| crystal | space group | functional | remark | bulk modulus K [GPa] |
|---|---|---|---|---|
| Ti-Cu-Al compound TiCuAl$_{4}$ | I4/mmm | MACE-MPA-0 (machine-learned potential) | - | 91 |
| Ir-Sn-Pb compound IrSn$_{3}$Pb | Aem2 | PET-MAD-S 1.6 (machine-learned potential) | - | 56 |
| V-Ir-Au compound V$_{6}$IrAu | Pm$\bar{3}$ | PET-OMat-S (machine-learned potential) | - | 205 |
| nickel aluminum phosphide NiAlP | F$\bar{4}$3m | MACE-MPA-0 (machine-learned potential) | - | 134 |
| Sc5NO5 | C2/m | SevenNet-0 (machine-learned potential) | - | 145 |
| Fe-In-Sn compound Fe$_{3}$InSn$_{2}$ | Cmmm | r²SCAN | not the ground state | 91 |
| Cr-Ir-Al compound CrIrAl$_{2}$ | Fm$\bar{3}$m | PET-OMat-S (machine-learned potential) | - | 159 |
| Sr-Au-Bi compound Sr$_{2}$Au$_{2}$Bi | Cmmm | GGA-PBEsol | - | 48 |
| AgAuCu4I4Br4 | Imm2 | PET-OMat-S (machine-learned potential) | - | 21 |
| vanadium tungsten silicide VW$_{4}$Si$_{10}$ | Fmmm | PET-OMat-S (machine-learned potential) | - | 206 |
| LaYNiCu | F-43m | GGA-PBEsol | - | 76 |
| V$_{4}$SnC$_{2}$Se | P$\bar{6}$m2 | GGA-PBEsol | - | 176 |
| NbFeIrAl | F-43m | GGA-PBEsol | - | 234 |
| ScCoH3 | Cmcm | GGA-PBEsol | - | 131 |
| SnAu2F8 | P-1 | rVV10 | - | 30 |
| Zr-Ni-Ag compound Zr$_{2}$Ni$_{2}$Ag | P4/mbm | EAM (force field) | - | 134 |
| Ta-Nb-Ga compound Ta$_{2}$NbGa$_{2}$ | P4/mbm | SevenNet-l3i5 (machine-learned potential) | - | 184 |
| lithium radium tin selenide Li$_{2}$RaSnSe$_{4}$ | I$\bar{4}$2m | GGA-PBEsol | - | 34 |
| Zn$_{3}$CdSSe$_{2}$Te | Pm | Stillinger-Weber (force field) | - | 72 |
| Zr-Ta-Co-Ni compound ZrTa$_{7}$Co$_{2}$Ni$_{2}$ | Cmm2 | MACE-MPA-0 (machine-learned potential) | - | 225 |
| MgZnSiO$_{4}$ | P2/m | SevenNet-0+D3(BJ) (machine-learned potential) | - | 163 |
| niobium chromium selenide NbCr$_{2}$Se$_{6}$ | C2/m | rVV10 | - | 43 |
| magnesium ruthenium oxide MgRuO$_{3}$ | P6$_{3}$22 | GGA-PBEsol | - | 133 |
| Rh-Cu compound Rh$_{5}$Cu | C2/m | MACE-MPA-0 (machine-learned potential) | - | 248 |
| Hf4MnFe3 | P4/mmm | PET-OMat-S (machine-learned potential) | - | 166 |
| Y$_{2}$PTe | R$\bar{3}$m | MACE-MPA-0 (machine-learned potential) | - | 71 |
| Pb$_{2}$Sn$_{2}$SeTe$_{3}$ | R3m | PET-OMat-S (machine-learned potential) | - | 28 |
| Sr2ZrTaO6 | Fm-3m | GGA-PBEsol | - | 180 |
| BaMgSe2O8 | R-3 | r²SCAN | - | 52 |
| cesium strontium chloride CsSrCl$_{3}$ | P4/mbm | GGA-PBEsol | - | 23 |
| In$_{2}$PAs | P$\bar{6}$m2 | PET-MAD-S 1.6 (machine-learned potential) | - | 71 |
| V2W | P63/mmc | MACE-MPA-0 (machine-learned potential) | - | 211 |